Computed values

grain-boundary self-diffusion of Cu along the Σ5 (310)[001] STGB in fcc Cu
functional: r²SCAN
remark: this method missed its lab check
migration barrier of the Cu vacancy (along [001]): 0.47 eV
migration barrier of the Cu vacancy (along [1-30]): 0.58 eV
migration barrier of the Cu self-interstitial (along [001]): 0.31 eV
migration barrier of the Cu self-interstitial (along [1-30]): 0.68 eV